Formula; Symmetry; Theory; Computed least direct gap [eV]
LaPoF; No. 194; HSE06; 1.27